Computed values

Crystal, Symmetry, System, Functional, Result
antifluorite Li2S, Fm-3m, +1.2% biaxial strain in the (110) plane, GW (G₀W₀@LDA), theoretical band gap 5.1 eV
Pb2TiSnO6, Pmm2, -, PBEsol, hole conductivity effective mass (directional harmonic mean) 0.562 mₑ
WMoO6, No. 11, -, PBE, theoretical minimum vertical band gap 0.185 eV
Tl2Ga2SeTe3, No. 42, -, PBE, cell volume per atom 31 Å³ per atom